| Compound | Case | Method | Length of the new tantalum–nitrogen bond in the reaction product [angstrom] |
|---|---|---|---|
| β-Si₃N₄(0001) surface with 6.0 NH₂/nm² and 6.0 NH/nm² | reaction N-Ta(NMe2)4* + N2H4 → N-Ta(NMe2)3(NHNH2)* + HNMe2 (co-reactant's ligand exchange; following N-H* + Ta(NMe2)5 → N-Ta(NMe2)4* + HNMe2; the grafted Ta is bonded to one NH of the surface), 1.50 nm² supercell | r²SCAN+rVV10 | 2.04 |